We ran HSE06 on the (001) surface plane of barium telluride (BaTe₂) [Pnma] (Ba-terminated, with Te beneath, from the bulk band edges) and found that its electron affinity (EA) is 3.24 eV.